{"compound": "Cu8Mg4Ge4Te15S", "space_group": "Cm", "system": "(20-1) surface", "method": "r²SCAN", "remark": "may be polar", "surface energy σ [J/m2]": 0.42}